r2SCAN+D3(BJ) gives a nanosheet of tetragonal SeTa2 (P4/nmm, tetragonal) (1 layer) a density of states within about 0.2 eV of the Fermi level of 0.678 states/eV per atom.
r²SCAN gives a nanosheet of monoclinic Hf2NbTe6 (C2/m, monoclinic) (2 layers) a density of states within about 0.2 eV of the Fermi level of 0.462 states/eV per atom.
vdW-DF3-opt2 predicts that a hexagonal AgAl3Ge2Sc3(10-10) slab (P-62m, hexagonal) (17.5 Å film) has a density of states within about 0.2 eV of the Fermi level of 0.525 states/eV per atom.
DFT-LDA gives cubic Ge2Ni (Fm-3m, cubic) a density of states within about 0.2 eV of the Fermi level of 0.368 states/eV per atom and a mean Fermi velocity of 8.078 10⁵ m/s.
HSE12 predicts that the (100) surface of SrMgAu5 (I-4m2) (3.6 Å film) (remark: doubtful) has a density of states within about 0.2 eV of the Fermi level of 0.312 states/eV per atom.
r²SCAN gives a monoclinic Al6Co5Ni(100) slab (P2/m, monoclinic) (18.0 Å film) a density of states within about 0.2 eV of the Fermi level of 0.479 states/eV per atom.
TM gives a (100) film of Fe5Rh (about 13 Å thick, with Os for the outermost Fe) a density of states within about 0.2 eV of the Fermi level of 0.989 states/eV per atom, a spin polarisation near the Fermi level of 3.76 % and a largest spin moment on one atom of 2.618 μB.
HSE predicts that the (110) surface of Mn2Fe3Co2 (C2/m) (11.4 Å film) has a density of states within about 0.2 eV of the Fermi level of 0.288 states/eV per atom, a spin polarisation near the Fermi level of -17.57 % and a largest spin moment on one atom of 4.161 μB.
HSE predicts that a tetragonal Ga5MoSc2(100) slab (I4mm, tetragonal) (9.2 Å film) has a density of states within about 0.2 eV of the Fermi level of 0.344 states/eV per atom.
EV93 predicts that a rhombohedral Ag2Cu5(11-20) slab (R-3m, rhombohedral) (6.7 Å film) (remark: doubtful) has a density of states within about 0.2 eV of the Fermi level of 0.331 states/eV per atom.
HSE predicts that a monoclinic Ca4IrZn(001) slab (C2/c, monoclinic) (5.5 Å film) has a density of states within about 0.2 eV of the Fermi level of 0.547 states/eV per atom.
r2SCAN+SOC gives an orthorhombic Ge4Ir(001) slab (Ccce, orthorhombic) (5.7 Å film) a density of states within about 0.2 eV of the Fermi level of 0.450 states/eV per atom.
HSE predicts that a monoclinic Mo4Nb4W3(110) slab (C2/m, monoclinic) (13.3 Å film) has a density of states within about 0.2 eV of the Fermi level of 0.530 states/eV per atom.
GGA-PBEsol gives tetragonal C5Ta4W (I4/mmm, tetragonal) a density of states within about 0.2 eV of the Fermi level of 0.356 states/eV per atom, a shear modulus (Hill average) of 215.4 GPa, a Young's modulus (Hill average) of 537.1 GPa, an elastic constant C11 of 617.1 GPa, an elastic constant C12 of 294.9 GPa and an elastic constant C13 of 146.7 GPa.
r²SCAN gives an orthorhombic CrEuO3(001) slab (Pnma, orthorhombic) (8.0 Å film) (remark: not the ground state; doubtful: a label or description may not fit the structure that was computed) a density of states within about 0.2 eV of the Fermi level of 0.588 states/eV per atom.
HSE12 predicts that tetragonal CaIn7Pd2 (I4/mmm, tetragonal) has a density of states within about 0.2 eV of the Fermi level of 0.295 states/eV per atom.
GGA-PBEsol gives an orthorhombic AlCe2Ru2(010) slab (Cmce, orthorhombic) (9.9 Å film) a density of states within about 0.2 eV of the Fermi level of 2.742 states/eV per atom.
HSE12s predicts that a sheet of NbMo2S2Se4 (Cm) (1 layer) has a density of states within about 0.2 eV of the Fermi level of 0.394 states/eV per atom.
BLYP gives tetragonal AuFePd2 (P4/mmm, tetragonal) a density of states within about 0.2 eV of the Fermi level of 0.647 states/eV per atom, a mean Fermi velocity of 4.974 10⁵ m/s, a spin polarisation near the Fermi level of -61.98 % and a largest spin moment on one atom of 3.074 μB.
TM gives RhAs (Pnma) a density of states within about 0.2 eV of the Fermi level of 0.475 states/eV per atom.
r²SCAN gives the (010) surface of Ca2PdAu (P21/m) (6.7 Å film) a density of states within about 0.2 eV of the Fermi level of 0.552 states/eV per atom.
GGA-PBEsol predicts that Ti2VGe6 (C222) has a density of states within about 0.2 eV of the Fermi level of 0.385 states/eV per atom, a shear modulus (Hill average) of 106.2 GPa, a Young's modulus (Hill average) of 252.4 GPa, a Poisson's ratio (Hill average) of 0.188, a longitudinal speed of sound in a polycrystal of 6.219 km/s and a transverse speed of sound in a polycrystal of 3.854 km/s.
r²SCAN predicts that the (11-20) surface of LaYZn2In2 (P-3m1) (4.6 Å film) has a density of states within about 0.2 eV of the Fermi level of 0.837 states/eV per atom.
GAM predicts that the (010) surface of Au3In5Sb (Imm2) (13.9 Å film) (remark: doubtful) has a density of states within about 0.2 eV of the Fermi level of 0.456 states/eV per atom.